Computed values

Fe_In with added H near the a-HfO2/a-In2O3 interface (a-In2O3 side of interface 1, d = 3.0 Å) was studied in HSE06 (remark: one site in one model; not checked against measurements), where its binding energy (positive if bound) relative to interstitial H 4.9 Å into the amorphous In2O3, Fermi level at the CBM of amorphous In2O3 equals 0.27 eV.